Within MACE-MPA-0 (machine-learned potential), the lanthanum ruthenium aluminum oxide La₂RuAlO₆ in R3̄, #148 is found to have a shear modulus (Hill average) of 53.63 GPa, a Young's modulus (Hill average) of 146.0 GPa, an elastic constant C11 of 254.3 GPa, an elastic constant C12 of 152.2 GPa, an elastic constant C13 of 132.5 GPa and an elastic constant C33 of 233.9 GPa.
ordered V₃Mo₀.₅W₁.₅ in Amm2, #38 was studied in PET-OMAD-S (machine-learned potential), where its shear modulus (Hill average) equals 44.05 GPa, its Young's modulus (Hill average) equals 123.6 GPa, its highest zone-centre vibration of the computed cell equals 282.8 cm⁻¹, its energy of mixing from V3W2 and V3Mo2 in the I4/mmm structure equals 0.935 meV/atom, its Poisson's ratio (Hill average) equals 0.403 and its longitudinal speed of sound in a polycrystal equals 4.896 km/s.
the Mg-Ti-Au-Ag compound MgTiAuAg in F4̄3m, #216 was studied in EAM (force field), where its shear modulus (Hill average) equals 22.47 GPa, its Young's modulus (Hill average) equals 63.22 GPa, its elastic constant C11 equals 119.2 GPa, its elastic constant C12 equals 110.5 GPa, its elastic constant C44 equals 55.92 GPa and its Poisson's ratio (Hill average) equals 0.407.
Within PET-OMAD-S (machine-learned potential), the calcium rhodium indium germanide CaRh₃InGe in P6̄m2, #187 is found to have a shear modulus (Hill average) of 47.96 GPa, a Young's modulus (Hill average) of 127.8 GPa, an elastic constant C11 of 154.3 GPa, an elastic constant C12 of 85.24 GPa, an elastic constant C13 of 115.1 GPa and an elastic constant C33 of 264.3 GPa.
Within PET-OMat-S (machine-learned potential), the calcium bismuth sulfide CaBi₂S₄ in Cmcm, #63 is found to have a shear modulus (Hill average) of 22.09 GPa, a Young's modulus (Hill average) of 58.56 GPa, a Poisson's ratio (Hill average) of 0.325, a longitudinal speed of sound in a polycrystal of 3.969 km/s, a transverse speed of sound in a polycrystal of 2.019 km/s and an elastic Debye temperature of 228.4 K.
Within MACE-MPA-0 (machine-learned potential), the Ti-In-Al compound Ti₃In₂Al in P4/mmm, #123 is found to have a shear modulus (Hill average) of 60.14 GPa, a Young's modulus (Hill average) of 151.5 GPa, an elastic constant C11 of 185.9 GPa, an elastic constant C12 of 45.08 GPa, an elastic constant C13 of 82.54 GPa and an elastic constant C33 of 152.0 GPa.
the barium strontium oxide Ba₂SrO₃ in Immm, #71 was studied in MACE-MPA-0+D3(BJ) (machine-learned potential), where its shear modulus (Hill average) equals 41.99 GPa, its Young's modulus (Hill average) equals 106.1 GPa, its Poisson's ratio (Hill average) equals 0.263, its longitudinal speed of sound in a polycrystal equals 4.781 km/s, its transverse speed of sound in a polycrystal equals 2.710 km/s and its elastic Debye temperature equals 331.3 K.
Within rVV10, HfWS₂Se₂ in R3m, #160 is found to have a shear modulus (Hill average) of 24.65 GPa, a Young's modulus (Hill average) of 63.15 GPa, an elastic constant C11 of 151.4 GPa, an elastic constant C12 of 55.41 GPa, an elastic constant C13 of 12.77 GPa and an elastic constant C33 of 49.51 GPa.